Computed values

crystal & space group & case & functional & result \\
\hline
Mg$_6$SeTe$_5$ & R3 & +3% biaxial strain in the (10-10) plane & rev-vdW-DF2 & calculated band gap E$_g$ 1.9 eV \\
iron platinum rhodium germanide FePtRhGe & F-43m & - & DFT-LDA & magnetic moment per atom 0.7 Bohr magnetons per atom \\